When the magnesium zinc tin oxide MgZn3Sn2O8 in Pm is calculated with PBE, the average volume per atom is 12.0 Å³ per atom.
We ran MACE-MPA-0+D3(BJ) (machine-learned potential) on Sn2GeSiO8 in P-1 and found that its bulk modulus B_0 is 211 GPa.
We ran HSEsol on Ge1 Mg2 O6 Sn1 in R3 and found that its calculated band gap is 3.88 eV.
Measurements on the (110) surface of Cu (Fm-3m) find a work function of 4.5 eV (single crystal, (110) face, angle-resolved photoemission). When a (110)-oriented fcc Cu surface (5.1 Å thick film) is calculated with AM05, the work function Φ is 4.45 eV.
When Ge1 O1 in P4/nmm is calculated with GLLB-SC, the electron effective mass m* is 0.32 m_0.
Experiment gives SiO2 (amorphous) an electron affinity of 0.9 eV (298 K). We ran r²SCAN on the (001) surface of stishovite (SiO2) in P42/mnm (12.1 Å film) and found that its EA is 3.63 eV.
When GaSe (phase not stated) is measured, the electron affinity is 3.35 eV. When a two-dimensional crystal of 4H-GaSe (layer count 4) is calculated with r2SCAN+D3(BJ), the EA is 3.76 eV.
When massicot (PbO) is calculated with r2SCAN+rVV10, the electron effective mass m* is 0.34 m_0.
We ran r²SCAN on a (001)-oriented beta-TaNO surface (7.7 Å thick film) and found that its EA is 4.98 eV.
When Pt2Al3 in P-3m1 is calculated with PBE, the N(E) within ~0.4 eV of E_F is 0.195 states/eV per atom.
When the (111) surface of L12 FeNi3 in Pm-3m (6.0 Å film) is calculated with PBEsol, the surface energy is 2.38 J m⁻².
When a (010) slab of tungsten ruthenium phosphide WRuP2 in Pmn21 (5.8 Å thick film) is calculated with PBEsol, the average nearest-neighbor distance is 2.390 Å, the height difference between the highest and lowest nuclei in the film is 4.608 Å and the shortest nearest-neighbor distance is 2.384 Å.